Simulation summary

RPA@r2SCAN gives AgAl₂LaPt₂ [P3̄m1] an enthalpy of formation of -0.87 eV atom⁻¹.

DFT (LDA) predicts that Sb3S4 [R-3m] has a mean density of states in a window of roughly ±0.2 eV centred on E_F of 0.370 states/eV per atom.

hybrid DFT (HSE06) gives Pb3CdSSe3 [Imm2] (+1% uniaxial strain along [100]) a calculated lowest direct bandgap of 1.575 eV and a hole conductivity effective mass (directional harmonic mean) of 0.228 m0.

DFT-PBEsol predicts that Hg₂Se₃Zn [P3̄m1] has a mean density of states in a window of roughly ±0.2 eV centred on E_F of 0.445 states/eV per atom.

DFT-PBEsol predicts that Al₈Cu₃Ir [Pm3̄m] has a mean density of states in a window of roughly ±0.4 eV centred on E_F of 0.393 states/eV per atom.

PET-OMat-S (machine-learned potential) gives Cd₄NbO₉Ta [P3c1] (remark: without LO-TO splitting) an ω_max(Γ) of 742 cm^-1.

hybrid DFT (HSE06) gives Mo₈TaZr₃ [R3m] a volume of 17.7 Å³/atom.

As measured, GeLi2S4Zn (α, orthorhombic) has a band gap of 4.07 eV. hybrid DFT (HSE06) predicts that GeLi₂S₄Zn [Aem2] has a calculated band gap of 3.87 eV.

PBEsol+SOC gives O₄TaV [Pmc2₁] a net spin moment of 0.33 μ_B/atom.

HSE06+D3 predicts that C₃H₅NTe₂ [P1̄] (under 2 GPa) has a volume of 13.2 Å³/atom.

DFT-PBEsol predicts that Cr2TaNbC4 [P2/m] has a mean density of states in a window of roughly ±0.2 eV centred on E_F of 0.610 states/eV per atom, a spin polarization ratio near the Fermi energy of 36.10 %, an isotropic shear modulus μ (Hill approximation) of 183.9 GPa, a VRH Young's modulus of 455.3 GPa, a maximum site-projected spin moment of 1.523 μ_B and a Poisson's ratio (Hill) of 0.238.

DFT (r2SCAN) predicts that NbCr2MnO8 [Cm] has a mean bond length between the Nb site and its 6 nearest neighbours of 1.984 Å.